First-principles data

According to HSE06, Ir₄Ni intermetallic [R3̄m, no. 166] has a calculated electronic band gap of 0.00 eV.

According to PBEsol, Cd₂Rb₂OS₂ [P1̄, no. 2] has an average volume per atom of 24.7 Å³/atom.

At the optB88-vdW level, a v_Zn× center in LaAgCuZn₃ intermetallic [P6̄m2, no. 187] (36-atom cell, from the pure elements) (remark: doubtful: it includes the strain energy of another functional's geometry) shows a formation enthalpy of 1.01 eV.

At the HSE06 level, the (101) surface of SnGeSe4 [P-42c] (15.1 Å film) shows a calculated minimum direct energy gap of 1.334 eV.

According to HSE06, the (100) face of Na₂PtSe₂ (sodium platinum selenide) [Cmc2₁, no. 36] (7.4 Å film) has a calculated minimum direct energy gap of 1.535 eV.

According to HSE06, an Oᵢ× center in ordered Mg₀.₅Cd₀.₅S₀.₅Se₀.₅ [Cm, no. 8] (36-atom cell) has a calculated widest gap in the density of states around EF of 2.635 eV and a calculated energy gap between occupied and unoccupied states of 2.635 eV.

At the r2SCAN+D3(BJ)-ATM level, a Te_S× center (site 1 of 3) in ordered GaTe₀.₂₅S₀.₇₅ [P3m1, no. 156] (32-atom cell) shows a calculated widest gap in the density of states around EF of 0.544 eV and a calculated energy gap between occupied and unoccupied states of 0.544 eV.

According to optB86b-vdW, a Cᵢ× center in Sc₈C₃O [R3̄m, no. 166] (48-atom cell, from the pure elements) (remark: doubtful: it includes the strain energy of another functional's geometry) has a formation enthalpy of -1.67 eV.

According to HSE06, a Te_Hg× center in CsRbHgTe (cesium rubidium mercury telluride) [F4̄3m, no. 216] (32-atom cell, from the pure elements) (remark: doubtful: it includes the strain energy of another functional's geometry) has a formation enthalpy of 1.09 eV.

According to HSE06, the (100) face of BaVNiAs₂ (barium vanadium nickel arsenide) [I4̄m2, no. 119] (4.0 Å film) has a calculated electronic band gap of 0.74 eV.

At the PBEsol level, SrMgZn₂Si₂ (strontium magnesium zinc silicide) [P3̄m1, no. 164] shows a bulk modulus B of 59 GPa.

At the HSE06 level, L12-ordered PtFe₃ shows a maximum spin magnetic moment on a single atom of 3.238 μB. Experimentally, it has an ordered moment of 2.7 μB (Cu3Au type, for Fe, 4.2 K, atomically ordered).

According to r2SCAN, a (100)-oriented SrRbCl₂Br surface [P4/mbm, no. 127] (11.4 Å film) has a calculated minimum direct energy gap of 5.056 eV.

At the r2SCAN level, a Va_V× center in VTe₄ (vanadium telluride) [Cccm, no. 66] (30-atom cell) shows a mean radial shift ⟨Δr⟩ of the defect's first neighbours (negative if inward) of -0.034 Å and a maximum host-atom displacement of 0.447 Å.

According to BEEF-vdW, In5AlN3As3 [P31m] has a calculated electronic band gap of 0.00 eV.

At the HSE06 level, HgMg2S2Se [P3m1] shows a calculated electronic band gap of 1.63 eV.